First-principles data

low-density amorphous InGaZnO4 (4.75 g/cm³), Ga atom (bonded to 4 O; 3.55 Å from the defect) at an O vacancy holding one H (charge -1; as H on metal; the missing O was bonded to 2 In and 1 Ga; nearest metals Ga at 1.7 Å, In at 2.6 Å, Ga at 3.2 Å, Zn at 3.3 Å and In at 3.5 Å) by r2SCAN (remark: not checked against measurements; a learned potential made the glass; it may ionize in a larger cell; metals trap two of the electrons, and in HSE06 such forms are almost never as stable as charge +1; without the cell's charged background, about 0.2 eV higher per unit of positive charge; with the core hole its sign may differ) → Ga 1s binding energy shift in the initial-state approximation, relative to the Ga mean in the pristine film -0.35 eV, defect-induced initial-state shift in the Ga 1s binding energy of the same atom -0.72 eV
Ga2O3 with an amorphous structure, Ga atom (bonded to 4 O; 3.89 Å from the defect) at an O vacancy (charge +2; the missing O was bonded to 3 Ga; nearest metals Ga at 2.3 Å, Ga at 2.4 Å, Ga at 2.7 Å, Ga at 3.0 Å and Ga at 3.3 Å) by r2SCAN (remark: not checked against measurements; a learned potential made the glass; without the cell's charged background, about 0.2 eV higher per unit of positive charge; with the core hole its sign may differ) → Ga 1s binding energy shift in the initial-state approximation, relative to the Ga mean in the pristine film 0.30 eV, defect-induced initial-state shift in the Ga 1s binding energy of the same atom -0.04 eV